| Crystal | Space group | System | Functional | Remark | Result |
|---|---|---|---|---|---|
| Tl2YbCl4 | I4/mmm | on the lattice of Cs2YbCl4 | DFT-r2SCAN | - | nearest-neighbor distance averaged over all atoms 2.900 Å; average distance from the Tl site to its 9 nearest neighbors 3.710 Å |
| O$_{6}$P$_{2}$Pd | Pmna | ε = +3% along [100], all other strain components zero | DFT-HSE06 | - | nearest-neighbor distance averaged over all atoms 1.572 Å; smallest first-neighbour distance of oxygen 1.492 Å; distance from oxygen to the furthest atom in its first coordination sphere 1.593 Å |
| PVZr | P-62m | using the ZrMoP cell parameters | DFT-PBEsol | - | nearest-neighbor distance averaged over all atoms 2.560 Å; average distance from the V site to its 12 nearest neighbors 2.816 Å |
| sellaite (F$_{2}$Mg) | - | under +1.5% shear between [001] and [110] | DFT-PBEsol | - | nearest-neighbor distance averaged over all atoms 1.984 Å; smallest first-neighbour distance of fluorine 1.984 Å; distance from fluorine to the furthest atom in its first coordination sphere 2.005 Å |
| CuHg2BS4 | I-4 | +1.5% uniaxial strain along [100], other dimensions held | DFT-r2SCAN | - | nearest-neighbor distance averaged over all atoms 2.155 Å; smallest first-neighbour distance of sulfur 1.949 Å; distance from sulfur to the furthest atom in its first coordination sphere 1.951 Å |
| AlN$_{2}$P | P-4m2 | using the AlBN$_{2}$ cell parameters | DFT-PBEsol | - | nearest-neighbor distance averaged over all atoms 1.699 Å; average distance from the P site to its 4 nearest neighbors 1.682 Å |
| ordered CaS$_{0.5}$Se$_{0.5}$ | P4/mmm | using the Sr$_{2}$SSe cell parameters | DFT-r2SCAN | - | nearest-neighbor distance averaged over all atoms 3.084 Å; average distance from the Ca site to its 6 nearest neighbors 3.084 Å |
| BSe | P-3m1 | using the BS cell parameters | r2SCAN+D3(BJ) | - | nearest-neighbor distance averaged over all atoms 1.834 Å; average distance from the Se site to its 3 nearest neighbors 2.001 Å |
| NiV$_{2}$ | Fmmm | ε$_{biax}$ = +2% in the (010) plane, all other strains zero | DFT-r2SCAN | - | nearest-neighbor distance averaged over all atoms 2.533 Å; smallest first-neighbour distance of vanadium 2.533 Å; distance from vanadium to the furthest atom in its first coordination sphere 2.861 Å |
| wurtzite ZnTe | P63mc | +2.25% shear strain between [1-100] and [11-20] | DFT-r2SCAN | - | nearest-neighbor distance averaged over all atoms 2.640 Å; smallest first-neighbour distance of tellurium 2.640 Å; distance from tellurium to the furthest atom in its first coordination sphere 2.653 Å |
| CdZn2S2Se | I-4m2 | on the lattice of MgZn2S2Se | DFT-r2SCAN | - | nearest-neighbor distance averaged over all atoms 2.371 Å; average distance from the Cd site to its 4 nearest neighbors 2.502 Å |
| ordered Rh$_{2}$Ga$_{0.5}$Al$_{0.5}$Sn | Pmmm | using the Co$_{4}$GaAlSn$_{2}$ cell parameters | DFT-PBEsol | - | nearest-neighbor distance averaged over all atoms 2.561 Å; average distance from the Rh site to its 8 nearest neighbors 2.577 Å |
| rock-salt CNb | Fm-3m | ε = +2.25% along [111], all other strain components zero | DFT-PBEsol | - | nearest-neighbor distance averaged over all atoms 2.242 Å; smallest first-neighbour distance of niobium 2.242 Å; distance from niobium to the furthest atom in its first coordination sphere 2.242 Å |
| Hf$_{2}$Te | I4/mmm | using the Ti$_{2}$Te cell parameters | DFT-r2SCAN | - | nearest-neighbor distance averaged over all atoms 2.893 Å; average distance from the Hf site to its 10 nearest neighbors 2.900 Å |
| ordered InP$_{0.2}$As$_{0.4}$Sb$_{0.4}$ | C2/m | under +6.75% shear between [001] and [010] | DFT-r2SCAN | - | nearest-neighbor distance averaged over all atoms 2.789 Å; smallest first-neighbour distance of antimony 2.914 Å; distance from antimony to the furthest atom in its first coordination sphere 3.329 Å |
| CdAg | P4/nmm | on the lattice of AuAg | DFT-r2SCAN | - | nearest-neighbor distance averaged over all atoms 2.867 Å; average distance from the Cd site to its 12 nearest neighbors 2.941 Å |
| BaCa$_{2}$Te$_{3}$ | P-3m1 | using the Ca$_{2}$PbTe$_{3}$ cell parameters | DFT-r2SCAN | - | nearest-neighbor distance averaged over all atoms 3.187 Å; average distance from the Ba site to its 6 nearest neighbors 3.384 Å |
| CdLiRbTe$_{2}$ | I-4m2 | using the RbLiMgTe$_{2}$ cell parameters | DFT-r2SCAN | - | nearest-neighbor distance averaged over all atoms 3.061 Å; average distance from the Cd site to its 4 nearest neighbors 2.856 Å |
| Nb2CuC | R-3m | on the lattice of Nb2AuC | DFT-r2SCAN | - | nearest-neighbor distance averaged over all atoms 2.373 Å; average distance from the Cu site to its 12 nearest neighbors 3.027 Å |
| Mg2GeSiAs4 | I-4 | on the lattice of Mg2SnSiAs4 | DFT-r2SCAN | - | nearest-neighbor distance averaged over all atoms 2.477 Å; average distance from the Ge site to its 4 nearest neighbors 2.486 Å |
| trigonal Se | P3$_{1}$21 | pressure: 6 GPa | r2SCAN+D3(BJ) | doubtful: two programs disagree under rev-vdW-DF2 | nearest-neighbor distance averaged over all atoms 2.414 Å; smallest first-neighbour distance of selenium 2.414 Å; distance from selenium to the furthest atom in its first coordination sphere 2.414 Å |
| CaCuGeSi2 | I4mm | on the lattice of CaPtGeSi2 | DFT-r2SCAN | - | nearest-neighbor distance averaged over all atoms 2.574 Å; average distance from the Cu site to its 5 nearest neighbors 2.415 Å |
| wurtzite MgTe | - | under +4.5% shear between [11-20] and [1-100] | DFT-r2SCAN | - | nearest-neighbor distance averaged over all atoms 2.791 Å; smallest first-neighbour distance of tellurium 2.791 Å; distance from tellurium to the furthest atom in its first coordination sphere 2.809 Å |
| MgAg2SiS4 | I-42m | on the lattice of MgAg2GeS4 | DFT-r2SCAN | - | nearest-neighbor distance averaged over all atoms 2.303 Å; average distance from the Si site to its 4 nearest neighbors 2.151 Å |
| ordered Zn$_{0.5}$Hg$_{0.5}$Se$_{0.25}$Te$_{0.75}$ | P3m1 | ε$_{biax}$ = -2.4% in the (10-10) plane, all other strains zero | DFT-r2SCAN | - | nearest-neighbor distance averaged over all atoms 2.615 Å; smallest first-neighbour distance of zinc 2.600 Å; distance from zinc to the furthest atom in its first coordination sphere 2.648 Å |
| In$_{2}$Te | C2/m | ε$_{biax}$ = -4.5% in the (001) plane, all other strains zero | DFT-PBEsol | - | nearest-neighbor distance averaged over all atoms 2.941 Å; smallest first-neighbour distance of indium 2.941 Å; distance from indium to the furthest atom in its first coordination sphere 3.451 Å |
| rock-salt NY | - | under +2.4% shear between [001] and [110] | DFT-HSE06 | - | nearest-neighbor distance averaged over all atoms 2.441 Å; smallest first-neighbour distance of nitrogen 2.441 Å; distance from nitrogen to the furthest atom in its first coordination sphere 2.441 Å |
| CrN | P-6m2 | using the MoN cell parameters | DFT-r2SCAN | - | nearest-neighbor distance averaged over all atoms 2.182 Å; average distance from the Cr site to its 6 nearest neighbors 2.182 Å |
| Bi$_{2}$Se$_{6}$Sr$_{3}$ | R-3m | ε = -1.5% along [1-100], all other strain components zero | r2SCAN+D3(BJ) | - | nearest-neighbor distance averaged over all atoms 2.985 Å; smallest first-neighbour distance of strontium 3.055 Å; distance from strontium to the furthest atom in its first coordination sphere 3.080 Å |
| Ca4Bi2O | I4/mmm | +3% shear strain between [100] and [001] | DFT-r2SCAN | - | nearest-neighbor distance averaged over all atoms 2.711 Å; smallest first-neighbour distance of bismuth 3.246 Å; distance from bismuth to the furthest atom in its first coordination sphere 3.376 Å |
| Cu3Al5 | P-6m2 | on the lattice of Ag3Al5 | DFT-r2SCAN | - | nearest-neighbor distance averaged over all atoms 2.712 Å; average distance from the Cu site to its 12 nearest neighbors 2.787 Å |
| CaScZn$_{4}$ | Pmmm | ε$_{biax}$ = +2% in the (001) plane, all other strains zero | DFT-r2SCAN | - | nearest-neighbor distance averaged over all atoms 2.696 Å; smallest first-neighbour distance of calcium 3.124 Å; distance from calcium to the furthest atom in its first coordination sphere 3.405 Å |